Formula; Space group; System; Method; Remark; Result
elementary step NH3* → NH2* + H* on the Si-terminated (011) surface of IrSi (axes b < a < c); -; -; rev-vdW-DF2; not checked against measurements; reaction energy E_rxn, non-interacting separate adsorbates -0.02 eV
Ge4 Ir1; P3121; relaxed using the r2SCAN functional; HSE06 hybrid DFT; -; "(ρ₀λ)_a, constant mean free path 126 ×10⁻¹⁶ Ω m²; ρλ along the c axis at constant λ 23.4 ×10⁻¹⁶ Ω m²; resistivity-mean free path product ρλ in the constant-λ approximation (from the orientationally averaged conductivity) 51.1 ×10⁻¹⁶ Ω m²"